DFT results

r2SCAN predicts that the CsCl-type RuAl Σ3 (111)[1-10] symmetric tilt boundary with Mg replacing Al (1.62 solute atoms per nm²) has a shortest magnesium-ruthenium distance of 2.70 Å, a shortest magnesium-aluminum distance of 3.10 Å, a Bader charge on the magnesium solute of 1.59 e and an increase in normal expansion over the pure, solute-free grain boundary of 0.02 Å.
HSE06-D3(BJ)//r²SCAN+rVV10 with a ωB97M-V cluster correction gives the reaction O-H* + Ti(OMe)4 → O-Ti(OMe)3* + MeOH (first ligand exchange) on OH-terminated α-cristobalite SiO2(101) with 4.9 OH nm⁻² as single silanols (1.63 nm² cell) (remark: r2SCAN+rVV10 missed its lab check on barriers) an activation energy from the adsorbed state of 0.05 eV, a transition-state energy relative to the separated reactants of -1.05 eV, an activation barrier for the reverse reaction, starting from the adsorbed products of 0.61 eV and an overall energy barrier including desorption (largest rise from any state to a subsequent one) of 0.79 eV.
r2SCAN predicts that an H interstitial near the SiO2/GaN(1-100) interface (4.6 Å into the amorphous SiO2 from interface 1, bonded to 1 O at charge +1, bonded to 1 Si at charge -1, Fermi level at the VBM of GaN, against H2 molecules) (remark: one site in one model; its depth differs with its charge; not checked against measurements) has a ΔH_f (q = +1) of -1.56 eV and a ΔH_f (q = -1) of 4.29 eV.
HSE06 ΔSCF on r²SCAN geometries predicts that the nearest metal to an H on metal at an O vacancy holding two H (charge +2) in Ga-Zn-O in the amorphous phase (Ga:Zn at. ratio 1:1) (remark: not checked against measurements; a learned potential made the glass; some sites include a lasting rearrangement of the glass) has a 1-standard-deviation spread of the Ga 2p XPS chemical shift over the 7 sites at which that atom is gallium of 0.21 eV.
DD-r²SCAN predicts that the hafnium-nitrogen pair (Hf_Ga–N_O) in beta-Ga2O3 (space group C2/m, no. 12) (in its lowest form at each charge) (remark: the pair may not be bound; the supercell may bias an open shell's anisotropy; not checked against measurements) has a dE_f/dε_∥ ((001) biaxial strain, tension positive, charge state +1, E_F = E_VBM) of -217 meV/% and a strain sensitivity of the charged-state formation energy at the VBM, q = +1, uniaxial tensile stress along [100], signed per unit tensile strain of -57 meV/%.
RPBE + harmonic transition-state theory on rescaled rev-vdW-DF2 geometries and vibrations predicts that inward diffusion of N at the Nb(110) surface (1.6 N atoms/nm², from its most stable site up to 2.15 Å deep to that 2.15 to 4.3 Å deep) (remark: the same calculation in rev-vdW-DF2 missed its lab check) has a decadic logarithm of the 200 °C rate coefficient in s⁻¹ of -2.2, a decadic logarithm of the 300 °C rate coefficient in s⁻¹ of 0.5 and a decadic logarithm of the 400 °C rate coefficient in s⁻¹ of 2.3.
r²SCAN+rVV10 on rev-vdW-DF2 geometries predicts that an ordered monolayer of the amine C18H39N (R-NH2 → RNH2*, R = octadecyl) on bare rutile SnO2(110) (2.33 molecules per nm², 1 per cell) (remark: this kind of calculation missed its lab check; sensitive to the slab's thickness; such changes were mostly too negative) has a work function change upon coating (vacuum level shift, no band bending) of -2.24 eV.
HSE06 ΔSCF on r²SCAN+rVV10 geometries gives a surface Y atom (bonded to 5 O, and to Cl of the adsorbate; 1.5 Å below the adsorbate-free surface's top heavy atom; one of 3 alike) beside the adsorbed product of the step O-H* + TiCl4 → O-TiCl3* + HCl on hydroxylated (111)-oriented slab of bixbyite Y2O3 with 3.1 bridged OH groups per nm² (coverage 0.52 per nm²) (remark: its lab check passed, but had no case like this; the product may have lower forms; less sure for a transition metal in a compound) a XPS chemical shift of Y 3d5/2 from the substrate component of 0.40 eV.